First-principles data

TiMo3N4 (space group P-3m1) by HSE12s (remark: doubtful: the average over energy may be far from the value at the Fermi level itself, and can even change the other way) → near-Fermi-level density of states (DOS, window half-width ≈ 0.2 eV) 0.314 states/eV per atom
CuGeZr (space group P-62m) by DFT-HSE06 → near-Fermi-level density of states (DOS, window half-width ≈ 0.2 eV) 0.434 states/eV per atom
AlAuCu (space group P3m1), keeping the AuCuZn lattice by r2SCAN+SOC → near-Fermi-level density of states (DOS, window half-width ≈ 0.2 eV) 0.227 states/eV per atom, average v$_{F}$ 10.64 10⁵ m/s
TiIrZnCu (space group F-43m) by DFT-HSE06 → near-Fermi-level density of states (DOS, window half-width ≈ 0.2 eV) 0.668 states/eV per atom, average v$_{F}$ 4.531 10⁵ m/s
AgAu$_{4}$Ba$_{2}$Cd$_{2}$Zn (space group C222) by DFT-PBEsol (remark: doubtful) → near-Fermi-level density of states (DOS, window half-width ≈ 0.2 eV) 0.400 states/eV per atom
CaGa$_{3}$LiRu (space group R3m), biaxial ε$_{∥}$ = +0.75%, (0001) plane by DFT (LDA) → near-Fermi-level density of states (DOS, window half-width ≈ 0.2 eV) 0.634 states/eV per atom
Ag$_{5}$Pt (space group P4/mmm) by DFT-HSE06 → near-Fermi-level density of states (DOS, window half-width ≈ 0.2 eV) 0.257 states/eV per atom
B2 AlPd, biaxial ε$_{∥}$ = +2.4%, (001) plane by HISS → near-Fermi-level density of states (DOS, window half-width ≈ 0.2 eV) 0.248 states/eV per atom, average v$_{F}$ 13.32 10⁵ m/s
In$_{7}$Sn$_{2}$ (space group P-31m), biaxial ε$_{∥}$ = +1.6%, (11-20) plane by DFT-PBEsol → near-Fermi-level density of states (DOS, window half-width ≈ 0.2 eV) 0.449 states/eV per atom, strain energy 2.988 meV atom⁻¹, mean in-plane stress (negative in compression) 1.274 GPa
CoB (space group Cmcm) by DFT (LDA) → near-Fermi-level density of states (DOS, window half-width ≈ 0.2 eV) 0.331 states/eV per atom, average v$_{F}$ 3.341 10⁵ m/s
Lu4N3 (space group I4/mmm) by vdW-DF2 → near-Fermi-level density of states (DOS, window half-width ≈ 0.2 eV) 0.325 states/eV per atom
Cd$_{3}$Ni$_{2}$Zr (space group P6/mmm) by DFT-HSE06 → near-Fermi-level density of states (DOS, window half-width ≈ 0.2 eV) 0.561 states/eV per atom
Ca$_{2}$HfP$_{4}$Zr (space group P2/m) by BEEF-vdW → near-Fermi-level density of states (DOS, window half-width ≈ 0.2 eV) 0.123 states/eV per atom
AuLaSi (space group P6$_{3}$/mmc) by TM → near-Fermi-level density of states (DOS, window half-width ≈ 0.2 eV) 0.565 states/eV per atom
CoGa$_{2}$ (space group P4/mmm), biaxial ε$_{∥}$ = +2%, (110) plane by rMGGAC → near-Fermi-level density of states (DOS, window half-width ≈ 0.2 eV) 0.534 states/eV per atom, average v$_{F}$ 5.351 10⁵ m/s
Hf2AgGa (space group Fm-3m) by DFT-r2SCAN → near-Fermi-level density of states (DOS, window half-width ≈ 0.2 eV) 0.388 states/eV per atom, average v$_{F}$ 2.620 10⁵ m/s